L12 Cu3Pt | MACE-MPA-0 (machine-learned potential) | enthalpy of mixing ΔH_mix with respect to pure Fm-3m platinum and Fm-3m copper: -138.8 meV/atom
CuPt (No. 123) | WC (remark: doubtful: it includes the strain energy of another functional's geometry) | enthalpy of mixing ΔH_mix with respect to pure Fm-3m platinum and Fm-3m copper: -101.7 meV/atom